DFT results

[PBEsol+DMFT] Fe2NbZrP2 [Pmn21]: largest local d moment surviving at long times in the paramagnet = 0.228 Bohr magnetons, instantaneous d-shell moment (maximum over sites) = 1.713 Bohr magnetons, mass enhancement factor = 1.297
[PBEsol+DMFT] CrIn2TeO8 [Cmmm]: largest local d moment surviving at long times in the paramagnet = 2.049 Bohr magnetons, instantaneous d-shell moment (maximum over sites) = 2.376 Bohr magnetons
[PBEsol+DMFT] AuPdTaMg [P4mm]: largest local d moment surviving at long times in the paramagnet = 0.020 Bohr magnetons, instantaneous d-shell moment (maximum over sites) = 0.684 Bohr magnetons, mass enhancement factor = 1.005
[PBEsol+DMFT] InZn2FeN [P4/mmm] (remark: not the ground state): largest local d moment surviving at long times in the paramagnet = 1.158 Bohr magnetons, instantaneous d-shell moment (maximum over sites) = 2.106 Bohr magnetons, mass enhancement factor = 2.160
[PBEsol+DMFT] MnCsSb [P4/nmm], same cell size and shape as RbMnSb: largest local d moment surviving at long times in the paramagnet = 4.660 Bohr magnetons, instantaneous d-shell moment (maximum over sites) = 4.698 Bohr magnetons
[PBEsol+DMFT] NiPdMn4 [Amm2]: largest local d moment surviving at long times in the paramagnet = 0.895 Bohr magnetons, instantaneous d-shell moment (maximum over sites) = 2.296 Bohr magnetons, mass enhancement factor = 1.774
[PBEsol+DMFT] Al4NiCoO8 [F-43m] (remark: not the ground state): largest local d moment surviving at long times in the paramagnet = 2.859 Bohr magnetons, instantaneous d-shell moment (maximum over sites) = 2.882 Bohr magnetons
[PBEsol+DMFT] FeSi2 [Fm-3m]: largest local d moment surviving at long times in the paramagnet = 0.305 Bohr magnetons, instantaneous d-shell moment (maximum over sites) = 1.602 Bohr magnetons, mass enhancement factor = 1.340
[PBEsol+DMFT] Tl4Fe3Mn2 [P-3m1], under 12 GPa: largest local d moment surviving at long times in the paramagnet = 3.260 Bohr magnetons, instantaneous d-shell moment (maximum over sites) = 3.449 Bohr magnetons
[PBEsol+DMFT] BiFeCu [P4/nmm], +1.6% [001] uniaxial strain, lateral dimensions fixed: largest local d moment surviving at long times in the paramagnet = 2.036 Bohr magnetons, instantaneous d-shell moment (maximum over sites) = 2.438 Bohr magnetons
[PBEsol+DMFT] orthorhombic palladium monosilicide, under 3 GPa: largest local d moment surviving at long times in the paramagnet = 0.000 Bohr magnetons, instantaneous d-shell moment (maximum over sites) = 0.779 Bohr magnetons, mass enhancement factor = 1.012
[PBEsol+DMFT] CoLa2Ba [R-3m]: largest local d moment surviving at long times in the paramagnet = 0.032 Bohr magnetons, instantaneous d-shell moment (maximum over sites) = 1.378 Bohr magnetons, mass enhancement factor = 1.035
[PBEsol+DMFT] manganese disulfide [P63mc], -3.6% equibiaxial strain in (0001), other strain components zero: largest local d moment surviving at long times in the paramagnet = 2.599 Bohr magnetons, instantaneous d-shell moment (maximum over sites) = 2.947 Bohr magnetons
[PBEsol+DMFT] Cu2SrO3 [Pmmn], under 20 GPa: largest local d moment surviving at long times in the paramagnet = 0.763 Bohr magnetons, instantaneous d-shell moment (maximum over sites) = 0.909 Bohr magnetons
[PBEsol+DMFT] Pt4Ni3Fe [I4/mmm]: largest local d moment surviving at long times in the paramagnet = 2.772 Bohr magnetons, instantaneous d-shell moment (maximum over sites) = 2.962 Bohr magnetons
[PBEsol+DMFT] D022 niobium trialuminide [I4/mmm], under +2.25% shear between [100] and [001]: largest local d moment surviving at long times in the paramagnet = 0.058 Bohr magnetons, instantaneous d-shell moment (maximum over sites) = 1.699 Bohr magnetons, mass enhancement factor = 1.084